## KSe<sub>3</sub> in #5
r²SCAN+rVV10 results
field gradient Vzz (K): -1.36 ×10²¹ V/m²
field gradient's asymmetry (K): 0.50
quadrupole coupling size (K): 1.99 MHz
highest NQR line (K): 1.03 MHz

## MoAl6 in Cmcm
r²SCAN results
field gradient Vzz (Mo): -2.20 ×10²¹ V/m²
field gradient's asymmetry (Mo): 0.54
quadrupole coupling size (Mo): 1.17 MHz
highest NQR line (Mo): 0.334 MHz

## h-YFeO<sub>3</sub> in #185
HSE06 results
theoretical band gap: 3.06 eV
measured: YFeO3 (Pnma): band gap = 2.6 eV (n-type electrode)

## Ti<sub>2</sub>PtGa in #123
r²SCAN results
volume: 15.8 Å³/atom

## wurtz-kesterite Ag<sub>2</sub>FeSiS<sub>4</sub>
r²SCAN results
bulk over shear modulus: 3.61
longitudinal sound speed: 4.60 km/s
transverse sound speed: 2.07 km/s
mean sound speed: 2.33 km/s
Debye temperature: 252 K
minimum lattice thermal conductivity: 0.64 W/(m K)

## MgZr<sub>2</sub>Rh<sub>2</sub> in #71
r²SCAN results
colour CIELAB (L*): 74
colour CIELAB (a*): 4
colour CIELAB (b*): -1
colour CIELAB (C*): 4

## Ti<sub>6</sub>Pt<sub>5</sub>Cu in #12
r²SCAN results
net magnetic moment: 0.00 μB/atom

## Cs2PaCl6 in P-3m1
r²SCAN+rVV10 shifted to the HSE06 gap results
refractive index at 589 nm (across c): 1.72
refractive index at 589 nm (along c): 1.70

## C<sub>24</sub>H<sub>20</sub>O<sub>4</sub>PRe in #82
r²SCAN+rVV10 results
field gradient Vzz (O): 2.37 ×10²¹ V/m²
field gradient's asymmetry (O): 0.10
quadrupole coupling size (O): 1.46 MHz
highest NQR line (O): 0.439 MHz

## Sc<sub>6</sub>RhSb<sub>2</sub> in #189
r²SCAN results
electrons per atom (filled shells, Sb 5p): 4.1
band centre from the Fermi level (filled shells, Sb 5p): -3.40 eV

## La<sub>5</sub>Ir<sub>2</sub>Ge<sub>5</sub> in #12
r²SCAN results
nearest neighbours (Ir–Ge): 2.50 Å
nearest neighbours (Ge–Ge): 2.73 Å
nearest neighbours (La–Ir): 3.00 Å
nearest neighbours (La–Ge): 3.07 Å

## MoRhIr2 in Amm2
r²SCAN results
volume: 14.2 Å³/atom